First-principles data

* MgHgZn2Te2Se2 (space group C2): PBEsol direction-averaged hole mass m_h (harmonic mean) 0.208 m₀, MgHgZn2Se4–MgHgZn2Te4 mixing energy (I-42m endmembers as reference) 7.685 meV per atom